## HfTiN2 (space group P4/mmm, no. 123)
DFT-PBEsol results
cell volume per atom: 10 Å3/atom

## Au3Pd3Sn2 (space group Pm, no. 6)
DFT-PBE results
cell volume per atom: 18 Å3/atom